ωB97X-D3(BJ) run on gaseous HfCl3(OSiH3)⁻, doublet, anion of: trichloro(siloxo)hafnium finished: Hirshfeld spin population on the siloxo ligand = 0.04